Q: What does DFT-r2SCAN give for MoRuB (space group Pnma)?
A: The elastic constant C44 is 190 GPa, the elastic constant C55 is 105 GPa and the elastic constant C66 is 211 GPa.

Q: What does DFT-r2SCAN give for ZrIn₂Ga (space group I4/mmm)?
A: The elastic constant C11 is 161 GPa, the elastic constant C12 is 88.8 GPa, the elastic constant C13 is 43.6 GPa, the elastic constant C33 is 169 GPa, the elastic constant C44 is 65.5 GPa and the elastic constant C66 is 94.4 GPa.

Q: What does DFT-r2SCAN give for Ca₂GeP₂ (space group P2₁/c)?
A: The elastic constant C11 is 104 GPa, the elastic constant C12 is 28.2 GPa, the elastic constant C13 is 19.5 GPa, the elastic constant C22 is 87.9 GPa, the elastic constant C23 is 31.0 GPa and the elastic constant C33 is 115 GPa.

Task: estimate the r2SCAN+rVV10 result for C₃H₄LiN₇O (space group P-1).
Answer: elastic constant C45 -3.1 GPa, elastic constant C46 -0.3 GPa and elastic constant C56 -1.7 GPa

Q: What does DFT-r2SCAN give for Y₃GaS₆ (space group Cmc2₁)?
A: The elastic constant C44 is 25.3 GPa, the elastic constant C55 is 27.0 GPa and the elastic constant C66 is 24.7 GPa.

Q: What does DFT-r2SCAN give for Nb₂Te₄O₁₃ (space group P-1)?
A: The elastic constant C24 is -12.5 GPa, the elastic constant C25 is 1.6 GPa, the elastic constant C26 is 7.0 GPa, the elastic constant C34 is -3.1 GPa, the elastic constant C35 is 7.1 GPa and the elastic constant C36 is -0.2 GPa.

Q: What does DFT-r2SCAN give for Sc₂ZrCu₃Al₃ (space group Amm2)?
A: The elastic constant C44 is 69.9 GPa, the elastic constant C55 is 95.2 GPa and the elastic constant C66 is 93.5 GPa.

Q: What does r2SCAN+rVV10 give for Y₅Zn₂Te₂ (space group Cmce)?
A: The elastic constant C11 is 114 GPa, the elastic constant C12 is 39.4 GPa, the elastic constant C13 is 36.6 GPa, the elastic constant C22 is 113 GPa, the elastic constant C23 is 43.0 GPa and the elastic constant C33 is 99.2 GPa.